{"formula": "pyrochlore yttrium dititanate", "xc": "HSE06 hybrid DFT", "formation enthalpy [eV atom⁻¹]": -3.5, "experimental value": "formation enthalpy -3874 kJ/mol (298 K)"}
{"formula": "W3Mo", "sg": "Fm-3m, cubic", "xc": "r2SCAN meta-GGA", "formation enthalpy [eV atom⁻¹]": 0.0}
{"formula": "FeGa6Si2", "sg": "P-62m, hexagonal", "xc": "r2SCAN meta-GGA", "formation enthalpy [eV atom⁻¹]": 0.2}
{"formula": "Na2SnAs2S6", "sg": "P-3, trigonal", "xc": "r²SCAN+rVV10", "formation enthalpy [eV atom⁻¹]": -0.7}
{"formula": "YZrFe4", "sg": "F-43m, cubic", "xc": "r2SCAN meta-GGA", "formation enthalpy [eV atom⁻¹]": -0.1}
{"formula": "Mg2Al2Se3S2", "sg": "P-3m1, trigonal", "xc": "r2SCAN meta-GGA", "formation enthalpy [eV atom⁻¹]": -1.3}
{"formula": "MnFeSiO4", "sg": "Pnma, orthorhombic", "xc": "r²SCAN+U", "formation enthalpy [eV atom⁻¹]": -2.4}
{"formula": "Mn2AlSi", "sg": "I4/mmm, tetragonal", "xc": "r2SCAN meta-GGA", "formation enthalpy [eV atom⁻¹]": -0.3}
{"formula": "Sr2BiRuO6", "sg": "C2/m, monoclinic", "xc": "r2SCAN meta-GGA", "formation enthalpy [eV atom⁻¹]": -2.0}
{"formula": "MnPdO4", "sg": "P2/m, monoclinic", "xc": "r²SCAN+U", "formation enthalpy [eV atom⁻¹]": -1.2}
{"formula": "Ba2Sb2O7", "sg": "Imma, orthorhombic", "xc": "r2SCAN meta-GGA", "formation enthalpy [eV atom⁻¹]": -2.2}
{"formula": "BaIn2Te2S2", "sg": "F222, orthorhombic", "xc": "r²SCAN+rVV10", "formation enthalpy [eV atom⁻¹]": -1.1}
{"formula": "columbite-type MgV2O6", "sg": "Pbcn", "xc": "HSE06 hybrid DFT", "formation enthalpy [eV atom⁻¹]": -2.5, "experimental value": "MgV2O6 (C2/m): formation enthalpy -2202 kJ/mol (298 K)"}
{"formula": "RaBrCl", "sg": "Pnma", "xc": "r²SCAN+rVV10", "formation enthalpy [eV atom⁻¹]": -2.7}
{"formula": "Ti4SiN3", "sg": "P6_3/mmc, hexagonal", "xc": "r2SCAN meta-GGA", "formation enthalpy [eV atom⁻¹]": -1.6}
{"formula": "CuGa3P2Se2", "sg": "P-4m2", "xc": "r2SCAN meta-GGA", "formation enthalpy [eV atom⁻¹]": -0.5}
{"formula": "Cu17In2", "sg": "R-3m, rhombohedral", "xc": "r2SCAN meta-GGA", "formation enthalpy [eV atom⁻¹]": 0.1}
{"formula": "(CH7N4)(N2SO2F5)", "sg": "P-1, triclinic", "xc": "r²SCAN+rVV10", "formation enthalpy [eV atom⁻¹]": -0.7}
{"formula": "Zn2V3O8", "sg": "P6_3mc, hexagonal", "xc": "HSE06 hybrid DFT", "formation enthalpy [eV atom⁻¹]": -2.2}
{"formula": "La3SnI3", "sg": "I4_132, cubic", "xc": "r²SCAN+rVV10", "formation enthalpy [eV atom⁻¹]": -1.4}
{"formula": "PuGa4", "sg": "Imma, orthorhombic", "xc": "r2SCAN meta-GGA", "formation enthalpy [eV atom⁻¹]": -0.4}
{"formula": "Cu2ZnO4", "sg": "I4_1/amd, tetragonal", "xc": "r²SCAN+U", "formation enthalpy [eV atom⁻¹]": -0.9}
{"formula": "W", "sg": "Im-3m", "xc": "r2SCAN meta-GGA", "formation enthalpy [eV atom⁻¹]": 0.0}
{"formula": "half-Heusler ScNiBi", "xc": "r2SCAN meta-GGA", "formation enthalpy [eV atom⁻¹]": -0.7}